FrNa2AsS4 (space group I-42m); DFT-PBEsol (remark: without LO-TO splitting); highest phonon wavenumber at q = 0 (without LO–TO splitting): 397 cm-1